Simulation summary

According to WC, ordered Mg$_{0.8}$Zn$_{0.2}$Se [#166] has a ΔH$_{f}$ of -1.09 eV per atom.